We ran rev-vdW-DF2 on Pt_6 on single-layer MoSe₂ (lowest form found, unreacted with the surface) (remark: the same calculation in r2SCAN+rVV10 missed its lab check; the program warned about an electronic state) and found that its adatom detachment energy (one atom, final state an isolated adatom) is 1.60 eV and its binding energy per atom relative to free atoms (positive = bound) is 3.98 eV.